First-principles data

Formula; Space group; Method; Result; expt.
thallium vanadium sulfide; I-43m; r²SCAN; "ρ 6.02 g/cm^3; E_hull (compound itself excluded from the hull) -90 meV atom⁻¹; E_coh per atom 3.58 eV atom⁻¹"; density = 6.22 g/cm³ (cubic, single crystal, 298 K)
Pb5Zr2Ti3O15; Pmm2; Meep, on r2SCAN with the gap of HSE06; efficiency of one zone of a flat lens at a wavelength of 633 nm 50.9 %; -